Calculated properties

Calculations on Sn2BaCs2Te4 [C2/m] with PBEsol yield a bulk modulus of 18 GPa.